First-principles data

We ran RPBE on N on S's site in 2H-WS2 in P63/mmc (2H polytype, at the measured lattice, charge -1, C3v symmetry, local vibrational mode: the 3rd highest of 3, mostly of atoms other than the defect's N, in a phonon gap) (remark: its lab check passed, but had no case like this) and found that its harmonic frequency ω is 199 cm⁻¹.